Calculated properties

compound  symmetry  case  theory  remark  result
Ta5NbC4  #83  under 1.5 GPa pressure  DFT (PBEsol)  -  DOS within ~0.2 eV of EF 0.411 states/eV per atom
Y2Cl2I3Br  #1  at the lattice parameters of Sc2Cl2I3Br  HSE06+D3(BJ)  without LO-TO splitting  maximum zone-center phonon frequency (no LO-TO splitting) 274 cm^-1
Ca2PF  Pmmn  +3% biaxial strain in the (001) plane  r2SCAN meta-GGA  without LO-TO splitting  maximum zone-center phonon frequency (no LO-TO splitting) 325 cm^-1
LiRuF6  #149  biaxial ε∥ = +2%, (11-20) plane  HSE06 hybrid DFT  -  a-axis length 5.015 angstrom; c lattice constant 4.749 angstrom; theoretical density 3.621 g/cm^3; average nearest-neighbor distance ⟨dNN⟩ 1.886 angstrom; shortest Ru–neighbor distance in the first coordination shell 1.855 angstrom; longest Ru bond length in the first coordination shell 1.860 angstrom